Computed values

Mg<sub>6</sub>MnAs<sub>2</sub> in P-62m
functional: PBEsol+DMFT
maximum dynamically screened moment of a d shell in the paramagnetic state: 3.121 Bohr magnetons
largest instantaneous d-electron local moment: 3.247 Bohr magnetons

TiRu<sub>7</sub> in Fm-3m
functional: PBEsol+DMFT
maximum dynamically screened moment of a d shell in the paramagnetic state: 0.137 Bohr magnetons
largest instantaneous d-electron local moment: 1.595 Bohr magnetons
quasiparticle mass renormalization: 1.214

CsCl-type TiRu
functional: PBEsol+DMFT
maximum dynamically screened moment of a d shell in the paramagnetic state: 0.065 Bohr magnetons
largest instantaneous d-electron local moment: 1.556 Bohr magnetons
quasiparticle mass renormalization: 1.116

Sr<sub>3</sub>CuPtO<sub>6</sub> in C2/c
functional: PBEsol+DMFT
maximum dynamically screened moment of a d shell in the paramagnetic state: 0.858 Bohr magnetons
largest instantaneous d-electron local moment: 0.944 Bohr magnetons

Fe<sub>4</sub>Pt<sub>4</sub>Ni in I4/mmm
functional: PBEsol+DMFT
maximum dynamically screened moment of a d shell in the paramagnetic state: 2.451 Bohr magnetons
largest instantaneous d-electron local moment: 2.738 Bohr magnetons

HfTa<sub>2</sub>VC<sub>3</sub> in R3m
functional: PBEsol+DMFT
maximum dynamically screened moment of a d shell in the paramagnetic state: 0.278 Bohr magnetons
largest instantaneous d-electron local moment: 1.794 Bohr magnetons
quasiparticle mass renormalization: 1.105

FeCo<sub>2</sub>Sn in P4/mmm, -0.8% equibiaxial strain in (001)
functional: PBEsol+DMFT
maximum dynamically screened moment of a d shell in the paramagnetic state: 2.513 Bohr magnetons
largest instantaneous d-electron local moment: 2.713 Bohr magnetons

LiNbCoAl in P4<sub>2</sub>/mmc
functional: PBEsol+DMFT
maximum dynamically screened moment of a d shell in the paramagnetic state: 0.383 Bohr magnetons
largest instantaneous d-electron local moment: 1.768 Bohr magnetons
quasiparticle mass renormalization: 1.541

monoclinic AlNbO4 in C2/m
functional: PBEsol+DMFT
maximum dynamically screened moment of a d shell in the paramagnetic state: 0.000 Bohr magnetons
largest instantaneous d-electron local moment: 1.372 Bohr magnetons

Ru<sub>5</sub>CoNi<sub>2</sub> in I4/mmm, at 8 GPa
functional: PBEsol+DMFT
maximum dynamically screened moment of a d shell in the paramagnetic state: 0.906 Bohr magnetons
largest instantaneous d-electron local moment: 1.671 Bohr magnetons
quasiparticle mass renormalization: 1.776

RuCo<sub>5</sub> in P-62m
functional: PBEsol+DMFT
maximum dynamically screened moment of a d shell in the paramagnetic state: 0.510 Bohr magnetons
largest instantaneous d-electron local moment: 1.563 Bohr magnetons
quasiparticle mass renormalization: 1.783

RuPtPdCu in F-43m
functional: PBEsol+DMFT
maximum dynamically screened moment of a d shell in the paramagnetic state: 1.321 Bohr magnetons
largest instantaneous d-electron local moment: 1.951 Bohr magnetons
quasiparticle mass renormalization: 2.389